Calculated properties

Q: What does r2SCAN give for the (100) surface plane of LaIrSi3 (I4mm)?
A: The electron work function is 4.02 eV.

Task: estimate the r²SCAN+rVV10 with the gap of HSE06, with independent particles result for Cd2Al2Te5 (C2).
Answer: largest principal refractive index in the long-wavelength limit 2.74 and single-oscillator energy E_0 4.6 eV